First-principles data

rev-vdW-DF2 predicts that the (100) facet of WRh in Pmma (film 8.8 angstroms in thickness) has a DOS near E_F (about ±0.2 eV) of 0.841 states/eV per atom.
hybrid DFT (HSE06) gives La2STe2 in Cmc21 an enthalpy of formation of -2.05 eV/atom.
DFT (r2SCAN) predicts that Ru3Co2 in P-3m1 has a magnetic moment of 0.66 μB per atom.
hybrid DFT (HSE06) gives a P_N center (4-fold site) in LaTaN2O in Pmc2_1 (on 1 of 16 sublattice sites) a calculated largest energy gap near the Fermi level of 1.639 eV and a calculated occupied-unoccupied gap of 1.639 eV. In the lab, undoped LaTaN2O (phase not stated) shows an optical gap of 2.0 eV (powder, diffuse reflectance onset).
r²SCAN+rVV10 gives the (10-10) facet of Sc4Pd2AgIn in R-3m (film 5.5 angstroms in thickness) a vacuum work function of 3.57 eV.
DFT (r2SCAN) predicts that ScMn3S4 in Pm-3m (remark: not the ground state) has a magnetic moment of 1.75 μB per atom.
DFT (r2SCAN) gives Fe5Pt in R-3m (remark: not the ground state) a volume of 15.3 Å^3/atom.
hybrid DFT (HSE06) gives a N_i (q = 0) center in CaAu2 in Imma (24-atom simulation cell) a DOS near E_F (about ±0.4 eV) of 0.250 states/eV per atom.